First-principles data

- diamond cubic Si (space group Fd3̄m), pair made of a substitutional Ge dopant and a single vacancy (Ge_Si–V_Si), charge +1, spin 1/2, about Cs symmetry, nucleus: Si with 4 Si at 2.35 to 2.36 Å, 3.84 Å from the atom with the most spin: PBEsol on HSE06 geometries (remark: sensitive to the k-mesh) net spin on the atom (in its Voronoi cell) 0.035 electrons